amorphous InGaZnO4, O atom (bonded to 1 In, 1 Ga and 1 Zn; 3.53 Å from the defect) at an O vacancy (charge 0; the missing O was bonded to 1 In, 2 Ga and 1 Zn; nearest metals In at 1.6 Å, Zn at 2.0 Å, Ga at 2.3 Å, Ga at 2.5 Å and Ga at 2.8 Å)
functional: r2SCAN meta-GGA
remark: such values missed their lab check; a learned potential made the glass
¹⁷O QCC (C_Q): 5.61 MHz
quadrupolar asymmetry parameter ηQ: 0.46